Task: estimate the DD-RSH-CAM result for C16H4F6P2O2 in #2.
Answer: calculated bandgap 3.03 eV

Q: What does WC give for PdSe2 in Pa-3?
A: The calculated bandgap is 0.00 eV.
Experiment gives PdSe2 (distorted pyrite-type orthorhombic, Pbca) a band gap of 0.4 eV.

Task: estimate the mBEEF result for CoCu4In in #216 (remark: doubtful: the cells may be in different spin or electronic states, so their differences needn't come from the stated change).
Answer: net magnetization 0.29 μB per atom

Q: What does rVV10 give for NbMo3SSe7 in P3m1?
A: The density is 6.262 g cm⁻³, the average nearest-neighbor distance is 2.565 Å, the a-axis lattice constant is 3.375 Å, the cell parameter along the c axis is 25.96 Å and the average of the 6 shortest interatomic distances from the Nb site is 2.613 Å.